{"formula": "SnGe₂Si₉", "sg": "Cm", "case": "Ga substituting for Sn, 1/4 substitution", "xc": "PBEsol", "remark": "doubtful: it relaxed to a cell whose proportions differ from the given one's by over 8%", "substitution energy [eV]": -0.05}
{"formula": "Ti₃C₂Si", "sg": "P6₃/mmc", "case": "Mo substituting for Si, 1/8 substitution", "xc": "HSE06", "substitution energy [eV]": 2.66}
{"formula": "hP12-WB₂", "case": "Cd substituting for W, 1/16 substitution", "xc": "PET-OMAD-S (machine-learned potential)", "substitution energy [eV]": 3.93}
{"formula": "La2CrAl3", "sg": "P63/mmc", "case": "Mn substituting for Cr, 1 in 6", "xc": "HSE06", "remark": "doubtful: it includes the strain energy of another functional's geometry", "substitution energy [eV]": -0.21}
{"formula": "Sc2AuAl3", "sg": "R-3m", "case": "Ag substituting for Au, 1 in 8", "xc": "PET-OMat-S (machine-learned potential)", "substitution energy [eV]": 0.98}
{"formula": "YCoSi", "sg": "P4/nmm", "case": "Ti substituting for Y, 1 in 8", "xc": "MACE-MPA-0 (machine-learned potential)", "substitution energy [eV]": 0.65}
{"formula": "TaNi", "sg": "P6₃/mmc", "case": "Ag substituting for Ni, 1/18 substitution", "xc": "PET-OMat-S (machine-learned potential)", "substitution energy [eV]": 1.79}
{"formula": "Cs₂NbOCl₅", "sg": "I4mm", "case": "Se substituting for Cl (site 1 of 2), 1/20 substitution", "xc": "LDA", "remark": "doubtful: it includes the strain energy of another functional's geometry", "substitution energy [eV]": 3.67}
{"formula": "ZrGeO₄", "sg": "C2/c", "case": "Bi substituting for Ge, 1/4 substitution", "xc": "MACE-MPA-0 (machine-learned potential)", "substitution energy [eV]": 3.14}
{"formula": "AuAg₂Sn", "sg": "I4̄m2", "case": "Cd substituting for Au, 1/8 substitution", "xc": "HSE06", "remark": "doubtful", "substitution energy [eV]": 0.52}
{"formula": "ordered In₀.₂₅Ga₀.₇₅As", "sg": "Pm", "case": "Ge substituting for As (site 3 of 4), 1/16 substitution", "xc": "r2SCAN", "substitution energy [eV]": 1.39}
{"formula": "stannite Cu₂CdGeTe₄", "case": "Ti substituting for Cd, 1/5 substitution", "xc": "PET-OMat-S (machine-learned potential)", "substitution energy [eV]": 0.22}
{"formula": "MgAu₈Al₂", "sg": "P1̄", "case": "Hg substituting for Al, 1/6 substitution", "xc": "r2SCAN", "substitution energy [eV]": 1.33}
{"formula": "Sc5CCl8", "sg": "C2/m", "case": "S substituting for Cl (site 2 of 4), 1 in 16", "xc": "LDA", "remark": "doubtful: it includes the strain energy of another functional's geometry", "substitution energy [eV]": 0.66}
{"formula": "cubic double perovskite Sr₂AlTaO₆", "case": "Zn substituting for Al, 1/4 substitution", "xc": "PBEsol", "substitution energy [eV]": 6.30}
{"formula": "GeS2", "sg": "I-42d", "case": "Au substituting for Ge, 1 in 10", "xc": "MACE-MPA-0+D3(BJ) (machine-learned potential)", "substitution energy [eV]": 3.20}
{"formula": "ordered Ga₀.₆₂₅Al₀.₃₇₅P₀.₃₇₅As₀.₆₂₅", "sg": "P3m1", "case": "In substituting for Ga (site 1 of 5), 1/15 substitution", "xc": "MACE-MPA-0 (machine-learned potential)", "substitution energy [eV]": 0.35}
{"formula": "PbO2", "sg": "Pnma", "case": "Ir substituting for Pb, 1 in 8", "xc": "PBEsol", "substitution energy [eV]": 0.07}
{"formula": "orthorhombic LaGaO3", "sg": "Pnma", "case": "C substituting for O (site 1 of 2), 1 in 24", "xc": "SevenNet-0 (machine-learned potential)", "substitution energy [eV]": 7.46}
{"formula": "orthorhombic CaZrO₃", "sg": "Pnma", "case": "C substituting for O (3-fold site), 1/24 substitution", "xc": "OFR2", "remark": "doubtful: it includes the strain energy of another functional's geometry", "substitution energy [eV]": 8.81}
{"formula": "LiNbO3-type ZnTiO₃", "case": "Pb substituting for Zn, 1/8 substitution", "xc": "r2SCAN", "substitution energy [eV]": 2.23}
{"formula": "HfZrMoN₃", "sg": "P6̄m2", "case": "Nb substituting for Zr (site 1 of 2), 1/8 substitution", "xc": "PET-MAD-S 1.6 (machine-learned potential)", "substitution energy [eV]": 1.05}
{"formula": "rock-salt ScSe", "sg": "Fm-3m", "case": "Zn substituting for Sc, 1 in 16", "xc": "PBEsol", "substitution energy [eV]": 2.28}
{"formula": "Pb₂CdSeTe₂", "sg": "P3̄m1", "case": "Bi substituting for Te, 1/8 substitution", "xc": "HSE06", "remark": "doubtful: it includes the strain energy of another functional's geometry", "substitution energy [eV]": 1.83}
{"formula": "TiTa₂Sb", "sg": "P4₂/mmc", "case": "Hf substituting for Ti, 1/8 substitution", "xc": "LAK", "remark": "doubtful: it includes the strain energy of another functional's geometry", "substitution energy [eV]": 0.22}
{"formula": "ordered Mg₀.₅Cd₀.₅Te", "sg": "P1", "case": "Hg substituting for Cd (site 1 of 2), 1/8 substitution", "xc": "r2SCAN", "substitution energy [eV]": 0.79}
{"formula": "PdSe₂", "sg": "Pbca", "case": "Ir substituting for Pd, 1/8 substitution", "xc": "PBEsol", "substitution energy [eV]": -0.01}
{"formula": "Ca₂SnO₄", "sg": "Pbam", "case": "As substituting for O (4-fold site), 1/16 substitution", "xc": "r2SCAN+rVV10", "substitution energy [eV]": 6.69}
{"formula": "W₃Se₂Te₄", "sg": "P3m1", "case": "N substituting for Se (site 2 of 2), 1/8 substitution", "xc": "LDA", "remark": "doubtful: it includes the strain energy of another functional's geometry", "substitution energy [eV]": 0.58}
{"formula": "Cu₃AsS₄", "sg": "P4̄3m", "case": "Fe substituting for Cu, 1/12 substitution", "xc": "SevenNet-l3i5 (machine-learned potential)", "substitution energy [eV]": -0.36}
{"formula": "Ag₂MnF₅", "sg": "C2/c", "case": "Hg substituting for Ag, 1/8 substitution", "xc": "r2SCAN", "substitution energy [eV]": 0.67}
{"formula": "MoCu", "sg": "P4/mmm", "case": "W substituting for Mo, 1/16 substitution", "xc": "rev-vdW-DF2", "remark": "doubtful: it includes the strain energy of another functional's geometry", "substitution energy [eV]": 0.28}